{"compound": "clean (10-10) surface of β-Si3N4", "system": "surface Si atom (bonded to 3 N, and to N of the adsorbate; 0.4 Å above the adsorbate-free surface's top heavy atom) beside intact adsorbed SiMe3(NMe2), coverage = 0.76/nm2", "method": "r²SCAN on r²SCAN+rVV10 geometries", "remark": "a bond of the surface opens", "Bader charge of Si (ground state) [e]": 3.08, "Bader charge of Si (with the core hole, counting its charge) [e]": 3.04}
{"compound": "am-Ta2O5 with a surface OH concentration of 4.7 per nm²", "system": "Si atom (in C3H9Si; bonded to 3 C, and to O of the surface) of reacted SiMe3Cl (split into C3H9Si (on O) and Cl (with no bond to the surface)), coverage = 0.79/nm2", "method": "r²SCAN on r²SCAN+rVV10 geometries", "remark": "one small patch, and a learned potential made the glass; the surface is metastable, as it has a lower form; other products may be lower", "Bader charge of Si (ground state) [e]": 2.88, "Bader charge of Si (with the core hole, counting its charge) [e]": 2.12, "adsorbate's gain of Bader electrons with the core hole (which overstates the charge transfer)": 0.22}
{"compound": "4H-SiC", "space_group": "P63mc", "system": "Ge on Si's site next to a vacancy of C, 4H polytype, charge 0, on the C site with 4 Si at 1.89 Å and the Si site with 4 C at 1.89 to 1.90 Å, atom: Si with 3 C at 1.87 to 1.99 Å, 1.9 Å from the defect", "method": "r²SCAN", "remark": "the vacancy's electrons may be shared out unevenly", "Bader charge of Si (ground state) [e]": 1.99, "change in the Bader charge of Si (from the perfect crystal) [e]": -0.77}
{"compound": "bare NiSi(010), in the setting Pnma, whose b is the shortest axis", "system": "surface Si atom (bonded to 3 Ni and Si, and to Si of the adsorbate; 0.5 Å above the adsorbate-free surface's top heavy atom) beside intact adsorbed SiH2, coverage 0.89 per nm²", "method": "r²SCAN on r²SCAN+rVV10 geometries", "remark": "the thin slab distorts; the surface is metastable, as it has a lower form; at best metastable, as a reacted form is lower; a bond of the surface opens", "Bader charge of Si (ground state) [e]": 0.09, "Bader charge of Si (with the core hole, counting its charge) [e]": -0.82}
{"compound": "Si(100)-(2×1), with one H on each dimer atom", "system": "surface Si atom (bonded to H and 2 Si, and to O of the adsorbate; level with the adsorbate-free surface's top heavy atom) beside reacted MoOCl4 (split into Cl4Mo (on H) and O (on Si)), coverage 0.85 per nm²", "method": "r²SCAN on r²SCAN+rVV10 geometries", "remark": "other products may be lower", "Bader charge of Si (ground state) [e]": 1.35, "Bader charge of Si (with the core hole, counting its charge) [e]": 0.47}
{"compound": "IrO2", "space_group": "P4_2/mnm, No. 136", "system": "Si diffusion via vacancies, on the Ir sublattice, in a pair with one Ir vacancy", "method": "r²SCAN", "Bader charge of Si (at the transition state) [e]": 3.33, "magnetic moment of Si (at the transition state) [μB]": 0, "relaxation volume (at the transition state) [Å³]": -4.4, "shortest Si-O distance (at the transition state) [Å]": 1.69}
{"compound": "(2×1)-reconstructed Si0.5Ge0.5(100) with each dimer atom capped by a single Cl", "system": "surface Si atom (bonded to Si and 2 Ge, and to O of the adsorbate; 2.1 Å below the adsorbate-free surface's top heavy atom) beside reacted MoO2Cl2 (turned into Cl3MoO2 (with Cl from the slab, on Si)), coverage = 0.82/nm2", "method": "r²SCAN on r²SCAN+rVV10 geometries", "remark": "one random arrangement of the alloy; other products may be lower", "Bader charge of Si (ground state) [e]": 1.06, "Bader charge of Si (with the core hole, counting its charge) [e]": 0.25}
{"compound": "Mo(110) (clean surface)", "system": "Si atom (bonded to O and 3 C) of intact adsorbed SiMe3(OH), coverage = 0.89/nm2", "method": "r²SCAN on r²SCAN+rVV10 geometries", "Bader charge of Si (ground state) [e]": 2.89}
{"compound": "HfSiO4", "space_group": "I4_1/amd, No. 141", "system": "nearest-neighbor Si_Hf–N_O pair, defect charge of +3", "method": "r²SCAN", "Bader charge of Si (one atom 3.8 Å from the defect's centre) [e]": 3.17, "Bader charge of O (one atom 3.8 Å from the defect's centre) [e]": -1.51, "Bader charge of O (one atom 5.4 Å from the defect's centre) [e]": -1.60}
{"compound": "single interstitial Si atom in a-NbN", "system": "largest interstitial voids as initial sites, relaxed, arithmetic mean over sites", "method": "r²SCAN", "remark": "a learned potential made the glass", "Bader charge of Si (at rest) [e]": 1.10, "Bader volume of Si (at rest) [Å³]": 11.8, "magnetic moment of Si (at rest) [μB]": 0, "distance from Si to its nearest atom (at rest) [Å]": 1.78}
{"compound": "amorphous SiO2 with 4.1 OH per nm²", "system": "Si atom (in a molecule with no bond to the surface; bonded to 4 I) of intact adsorbed SiI4, coverage 0.69 per nm²", "method": "r²SCAN on r²SCAN+rVV10 geometries", "remark": "one small patch, and a learned potential made the glass; the surface is metastable, as it has a lower form", "Bader charge of Si (ground state) [e]": 1.90, "Bader charge of Si (with the core hole, counting its charge) [e]": 0.37, "adsorbate's gain of Bader electrons with the core hole (which overstates the charge transfer)": 0.08}
{"compound": "fluorinated anatase TiO2(101), with 5.2 terminal F and 5.2 bridging F per nm²", "system": "Si atom (in H2ISi; bonded to 2 H and I, and to F of the surface) of reacted SiH2I2 (split into FH2ISi (with F from the slab, with no bond to the surface) and I (on Ti)), coverage 0.86 per nm²", "method": "r²SCAN on r²SCAN+rVV10 geometries", "remark": "other products may be lower", "Bader charge of Si (ground state) [e]": 2.70, "Bader charge of Si (with the core hole, counting its charge) [e]": 1.76, "adsorbate's gain of Bader electrons with the core hole (which overstates the charge transfer)": 0.23}
{"compound": "cubic Y2O3", "space_group": "Ia-3, No. 206", "system": "nearest-neighbor V_O–Si_Y pair, charge -1, on the Y site with 6 O at 2.25 to 2.33 Å, atom: Si with 2 O at 1.73 Å and 2 Y at 2.96 to 2.99 Å, part of the defect", "method": "r²SCAN", "Bader charge of Si (ground state) [e]": 0.61}
{"compound": "single interstitial Si atom in a-Hf41Si11N48", "system": "largest interstitial voids as initial sites, relaxed, arithmetic mean over sites", "method": "r²SCAN", "remark": "a learned potential made the glass", "Bader charge of Si (at the easiest hop's saddle) [e]": -0.08, "Bader volume of Si (at the easiest hop's saddle) [Å³]": 19.6, "magnetic moment of Si (at the easiest hop's saddle) [μB]": 0, "distance from Si to its nearest atom (at the easiest hop's saddle) [Å]": 1.90}
{"compound": "PdSi", "space_group": "Pnma, No. 62", "system": "MnP structure, setting with c > a > b", "method": "r²SCAN", "Bader charge of Si (on the site beside 6 Pd and 2 Si) [e]": 0.67, "Bader charge of Pd (on the site beside 6 Si and 4 Pd) [e]": -0.67}
{"compound": "amorphous SiO2 sandwiched between TiN(001) electrodes with 1.7 additional O atoms/nm²", "system": "Si atom (bonded to 1 H at 1.50 Å and 3 O at 1.60 to 1.71 Å; bonded to the added H; 2.6 Å into the amorphous SiO2 from the electrode's outer plane) at H on O's site (2.0 Å into the amorphous SiO2 from the electrode's outer plane) in a stack", "method": "r²SCAN", "remark": "one small model of the interface", "Bader charge of Si (ground state) [e]": 3.22, "gain of electrons on the atom with a core hole (in the bands within about 1 eV of the Fermi level)": 0.03}